{"compound": "Cu2SiSe3", "space_group": "Cc", "system": "P on Si's site, in the growth that favours it most", "method": "r2SCAN with HSE06 band edges", "midgap formation energy [eV]": 1.64}
{"compound": "Cu2CdGeTeSe3", "space_group": "Cm", "system": "(001)-oriented surface, top layer a half layer of Cu, then 2 Se and, on the other side, top layer a half layer of Cu, then TeSe", "method": "r2SCAN+rVV10", "avg. surface energy γs [J/m^2]": 0.44, "directionally averaged mean tensile surface stress f [N/m]": 0.2}
{"compound": "Sn2(SO4)3", "space_group": "P-1", "system": "F on O's site, site 2i at 0.32 0.39 0.86", "method": "HSE06", "(1+/1−) charge transition level above the VBM [eV]": 2.42, "(1+/1−) charge transition level below the CBM [eV]": 2.20}
{"compound": "ZnAu2F8", "space_group": "P21/c", "system": "(011)-oriented surface, top layer F, then F, Au, F and F, from the bulk band edges", "method": "r²SCAN", "electron affinity (EA) [eV]": 7.27}